First-principles data

formula  symmetry  case  theory  result
monoclinic YScIn2N4  P2/m  neutral Y on the Sc site, 32-atom cell  r2SCAN  mean radial displacement of the defect's first coordination shell (positive outward) 0.071 Å; max. displacement of host atoms 0.086 Å
Y6ScAlN8  P2/m  neutral Sc-on-Y antisite (site 4 of 4), 32-atom cell  HSE06  calculated width of the largest electronic gap close to EF 1.169 eV; calculated HOMO-LUMO gap 1.169 eV